Calculated properties

decomposition of adsorbed CHCHC(CCH)CHC to adsorbed CHCC(CH)CHC and adsorbed CH on the Ru(10-15) surface was studied in RPBE//rev-vdW-DF2, where its reaction barrier measured from the adsorbed reactant equals 1.27 eV.

the third transition state in the aqueous cleavage of the B-N bond of B(NH2)(OH)-NHB(NH2)2 (a cluster model of boron nitride) by F⁻ (3 further explicit waters, etchant at 1 mol/L, associative path; at this point: B-N breaks) was studied in B3LYP-D4/C-PCM, where its B-N bond distance (bond to the leaving group) equals 2.142 Å and its magnitude of the imaginary vibrational frequency equals 268 1/cm.

Within HSE06 ΔSCF on r2SCAN+rVV10 geometries, an F atom (bonded to 2 Al of the surface) of reacted PF5 (split into F4HOP (with OH from the slab, with no bond to the surface) and F (on Al)) on hydroxyl-covered (0001) face of alpha-Al2O3 bearing 15.3 bridged OH groups per square nanometre (adsorbate coverage of 0.73 per nm²) (remark: not checked against measurements; other products may be lower) is found to have a F 1s XPS chemical shift from gas-phase PF5 (reference averaged over its chemically distinct F atoms bonded to P) of -5.49 eV.

Within r2SCAN+rVV10, RuO4 adsorbed on amorphous SiO2 with 4.1 Si-CH3 per nm² (1.45 nm² cell) (remark: not checked against measurements; a lower, reacted state exists; one patch of a glass that a learned potential made; the slab may have a lower form) is found to have a molecular ΔE_ads (negative for binding) of -0.55 eV.